DFT results

chlorine-terminated Si(001) 2×1 surface, band of the symmetric Si-Cl stretch of Cl bonded to Si (mixed with the Ge-Si stretch of Si bonded to three Cl and Ge; one mode per cell) at the reacting site after the step SiCl2(g) + Cl* → SiCl3* (at a surface Ge atom next to Ge), slab model with a cell area of 2.4 nm² by PBEsol (remark: not checked against measurements; the product may have lower forms; rough, from few k-points) -> sum of the two in-plane components of the infrared intensity per cell 120 km/mol
ferroelectric orthorhombic hafnium oxide, yttrium atom occupying a hafnium lattice site adjacent to a carbon atom occupying an oxygen lattice site (YHf–CO), charge 0, at a 4-fold site of O, C1 symmetry, atom: the defect's C, with 1 O, 3 Hf and 1 Y as neighbours by r2SCAN -> on-site force constant along the stiffest axis (all other atoms fixed) 23.9 eV/Å², self-force constant along the middle principal axis with the rest of the lattice frozen 18.2 eV/Å², on-site force constant along the softest direction (all other atoms fixed) 10.3 eV/Å²
O_i near the interfaces of the Hf$_{0.5}$Zr$_{0.5}$O$_2$/SiO$_2$/Si(001) stack, 1.5 Å into the amorphous SiO2 from interface 2, the first interface of SiO2 with Hf0.5Zr0.5O2, bonded to 1 O + 1 Si at charge 0, bonded to 2 Si at charge -2, Fermi level at the VBM of Si, against O2 molecules by HISS (remark: one site in one model; the defect moves or rebonds away from this site; its depth differs with its charge; not checked against measurements) -> formation energy for a defect charge of -1 1.47 eV
In-Ga-O in the amorphous phase (In:Ga at. ratio 1:2), O atom (neighbours Ga at 1.79 Å (which has 4 O), Ga at 1.87 Å (4 O), Ga at 2.08 Å (5 O)), non-defective cell, melt-quench realization 4 by r2SCAN (remark: not checked against measurements; a learned potential made the glass) -> O 1s binding energy shift in the initial-state approximation, relative to the O mean in the pristine film -0.64 eV
zincblende gallium arsenide [#216], tungsten at an interstitial site ($\mathrm{W_{i}}$), charge +3, spin 3/2, about Td symmetry, nucleus: As with 4 Ga at 2.51 to 2.53 Å and 1 W at 2.81 Å, 2.81 Å from the atom with the most spin, mean of 6 alike by r2SCAN on HSE06 geometries -> ⁷⁵As nuclear quadrupole coupling constant -45.5 MHz, atomic spin population (Voronoi partitioning) 0.083 electrons
α-quartz silica [#154], copper at an interstitial site adjacent to a gallium atom occupying a silicon lattice site ($\mathrm{Cu_{i}}$–$\mathrm{Ga_{Si}}$), charge 0, atom: Cu with 4 O at 1.98 to 2.41 Å, part of the defect by r2SCAN -> ground-state partial charge on copper from Bader analysis 0.70 e
the reaction Ni(Me-amd)2* → Ni(Me-amd)* + Me-amd* on Al/Ni-terminated NiAl(110) precovered with 4.9 CN per nm², 1.64 nm² cell, Me-amd: N,N'-dimethylacetamidinate by optB88-vdW//rev-vdW-DF2 (remark: this method puts whole depositions too far uphill) -> Δ$_r$E for separately adsorbed species -0.96 eV
alpha-alumina [#167], silicon atom occupying an aluminum lattice site adjacent to a silicon atom occupying an aluminum lattice site (SiAl–SiAl), charge +1, spin 1/2, about C1 symmetry, nucleus: O with 1 Si at 1.73 Å and 3 Al at 1.89 to 2.07 Å, 1.73 Å from the atom with the most spin by PBEsol on HSE06 geometries (remark: this charge is never the stable one; the sign means little, as η is near 1) -> eQV_zz/h at the ¹⁷O nucleus -2.82 MHz